Calculated properties

Task: estimate the ωB97M-V//ωB97X-D3(BJ) result for the breakup of the free negative ion IrO₂I⁻ into IrOI and O⁻ fragments (remark: not checked against measurements; unsure, as CCSD(T) disagrees; includes a large, rough spin-orbit shift; a ground state's spin is unsure; spin-contaminated).
Answer: dissociation energy D_0 6.17 eV

Q: What does ωB97M-V//ωB97X-D3(BJ) give for the gas-phase dissociation VCl3(OEt)⁻ → VCl2(OEt) + Cl⁻ (remark: not checked against measurements)?
A: The dissociation energy D_0 is 2.86 eV.

Task: estimate the ωB97M-V//ωB97X-D3(BJ) result for the gas-phase dissociation SiMe4⁺ → SiMe3 + CH3⁺ (remark: not checked against measurements).
Answer: dissociation energy D_0 4.44 eV

Task: estimate the ωB97M-V//ωB97X-D3(BJ) result for the gas-phase dissociation SnMe2(OH)⁺ → SnMe(OH)⁺ + CH3 (remark: not checked against measurements).
Answer: dissociation energy D_0 2.88 eV

Q: What does ωB97M-V//ωB97X-D3(BJ) give for the gas-phase dissociation MgH(OMe)⁺ → MgH + OCH3⁺ (rearranged) (remark: not checked against measurements)?
A: The dissociation energy D_0 is 2.23 eV.

Task: estimate the ωB97M-V//ωB97X-D3(BJ) result for the breakup of the free negative ion SCl₂⁻ into SCl⁻ and Cl fragments (remark: not checked against measurements).
Answer: dissociation energy D_0 2.10 eV

Q: What does ωB97M-V//ωB97X-D3(BJ) give for the gas-phase dissociation SeMe(vinyl)⁺ → SeMe + C2H3⁺ (remark: not checked against measurements)?
A: The dissociation energy D_0 is 3.51 eV.

Q: What does ωB97M-V//ωB97X-D3(BJ) give for AsH(CF₃)⁺(g) dissociating from its rearranged geometry to As(CF₃)(g) and H⁺(g) (remark: not checked against measurements)?
A: The dissociation energy D_0 is 7.63 eV.

Task: estimate the ωB97M-V//ωB97X-D3(BJ) result for the gas-phase dissociation HiPr-fmd⁺ → CH3CHNCHNHCH(CH3)2⁺ + CH3 (parent molecule: N,N'-diisopropylformamidine) (remark: not checked against measurements).
Answer: dissociation energy D_0 0.87 eV

Task: estimate the ωB97M-V//ωB97X-D3(BJ) result for the gas-phase dissociation InHMe⁻ → InH + CH3⁻ (remark: not checked against measurements).
Answer: dissociation energy D_0 2.36 eV

Task: estimate the ωB97M-V//ωB97X-D3(BJ) result for bond cleavage in isolated SnF(NH₂)₃⁻ giving SnF(NH₂)₂⁻ + NH₂ (remark: not checked against measurements).
Answer: dissociation energy D_0 1.04 eV

Task: estimate the ωB97M-V//ωB97X-D3(BJ) result for the gas-phase dissociation BMe2(AsH3)⁻ (rearranged) → BMe(AsH3)⁻ + CH3 (remark: not checked against measurements).
Answer: dissociation energy D_0 7.06 eV

Q: What does ωB97M-V//ωB97X-D3(BJ) give for the gas-phase dissociation Hthd⁺ → (CH3)3CC(O)CHC(OH)C(CH2)(CH3)2⁺ (rearranged) + H (parent molecule: 2,2,6,6-tetramethyl-3,5-heptanedione (enol)) (remark: not checked against measurements)?
A: The dissociation energy D_0 is 1.16 eV.

Q: What does ωB97M-V//ωB97X-D3(BJ) give for the gas-phase dissociation Ge(dmamp)⁻ (rearranged) → Ge⁻ + dmamp (dmamp: 1-dimethylamino-2-methyl-2-propoxo) (remark: not checked against measurements)?
A: The dissociation energy D_0 is 3.21 eV.

Q: What does ωB97M-V//ωB97X-D3(BJ) give for the gas-phase fragmentation of ZrF₂Cl₂⁺ to F⁺ and neutral ZrFCl₂ (remark: not checked against measurements)?
A: The dissociation energy D_0 is 12.58 eV.

Q: What does ωB97M-V//ωB97X-D3(BJ) give for the gas-phase dissociation GeF4(NMe3)⁺ (in loosely held pieces) → GeF3(NMe3) + F⁺ (remark: not checked against measurements)?
A: The dissociation energy D_0 is 14.13 eV.